Simulation summary

- fluorinated bixbyite In2O3(111), with 3.4 bridging F per nm², etch step *InF2 + *O + HF(g) + H2O(g) → *InF2-F + *O-H + H2O(g) (HF splitting its H-F bond over InF2 and O, with H2O as the proton's relay), 1.78 nm² cell: HSE06-D3(BJ)//r2SCAN+rVV10 (remark: not checked against measurements) E_coads (both molecules before reaction, negative when bound) -1.59 eV, overall reaction energy (isolated reactants to isolated products) -1.02 eV, relative energy of the adsorbed product state (separated reactants = 0) -1.59 eV, desorption energy of the gas-phase product 0.57 eV
- rhombohedral Bi₂Se₃, point defect Ge_Se, Wyckoff 6c, CN = 3 (Bi), d_avg = 2.85 Å: DD-RSH-CAM (remark: this charge state isn't settled) Ge–Se nearest-neighbour bond length for charge +4 2.45 Å, off-center distance of the Ge dopant, charge state +4 2.05 Å, Ge–Se nearest-neighbour bond length for charge +3 2.53 Å, off-center distance of the Ge dopant, charge state +3 1.51 Å, Ge–Se nearest-neighbour bond length for charge 0 2.55 Å, off-center distance of the Ge dopant, charge state 0 0.52 Å
- Si(100)-(2×1), with one NH2 and one H on each dimer, and every NH2 on the same side of the row, recoil ejection of Si from the surface, kick along the outward normal to the Si atom, which has 4 Si-Si bonds to the surface and lies 3.49 Å below the highest atom, 1.18 nm² cell at 0 K, one trajectory after a recoil of 13.48 eV: r2SCAN molecular dynamics Si restoring force (t = 56.91 fs) 1.01 eV/Å, Si restoring force (t = 67.41 fs) 1.00 eV/Å, Si restoring force (t = 80.35 fs) 0.77 eV/Å, Si restoring force (t = 95.35 fs) 0.55 eV/Å, Si restoring force (t = 109.57 fs) 0.29 eV/Å
- intermediate of the gas-phase ligand exchange Sc(acac)3 + AlH3 → ScH(acac)2 + AlH2(acac), singlet, with both the old and the new bonds, off the path; acac: acetylacetonate: r2SCAN-D4//ωB97X-D3(BJ) (remark: not checked against measurements) relative enthalpy at 298 K (vs. separated reactants) -117.2 kJ mol⁻¹
- alpha-Ge, point defect Pᵢ, defect charge of -1: HSE (remark: rough, as its electronic state depends on the k-points; rough, as an atom is too loosely held to be harmonic) minimum principal value of the onsite force-constant tensor Φ_ii of the phosphorus atom 1.5 eV/Å², intermediate principal value of the onsite force-constant tensor Φ_ii of the phosphorus atom 10.5 eV/Å², on-site force constant of P along the stiffest direction 21.9 eV/Å²
- the reaction Al(C2H5)3* → Al(C2H5)2* + C2H5* on Al/Co-terminated CoAl(110) precovered with 4.4 C2H5 per nm², 0.91 nm² cell: rev-vdW-DF2 (remark: this method missed its lab check on clean surfaces' barriers; the layer rearranges into a higher form than its reference, and a lower one may exist; getting through the layer probably has a higher barrier) transition-state energy referenced to the vapour-phase reactant -0.12 eV
- diffusion of the Si self-interstitial along the coincidence interface of tetragonal MoSi2(110) with TiN(001), commensurate 6:12 interface supercell, rotated 1.7°, TiN strained 2.7%/-3.8%: r²SCAN (remark: this method missed its lab check; an idealized interface) segregation energy of the defect from the MoSi₂ lattice interior (negative = trapped at the boundary) -3.69 eV
- rutile tin dioxide, Re on the Sn site, most stable geometry for each charge state: HSE (remark: the supercell may bias an open shell's anisotropy; not checked against measurements) hydrostatic strain-induced shift in formation energy for charge state q = +1 at ΔV/V = -1.5%, with E_F at the valence band maximum -82 meV, hydrostatic strain-induced shift in formation energy for charge state q = +1 at ΔV/V = +1.5%, with E_F at the valence band maximum 79 meV, ΔE_form (-2% biaxial strain, (001) plane, q = +1, E_F at VBM) -172 meV, ΔE_form (+2% biaxial strain, (001) plane, q = +1, E_F at VBM) 141 meV, formation energy relative to the unstrained crystal at -1% strain under [100] uniaxial stress, charge +1, Fermi energy at the valence band edge -19 meV, formation energy relative to the unstrained crystal at +1% strain under [100] uniaxial stress, charge +1, Fermi energy at the valence band edge 14 meV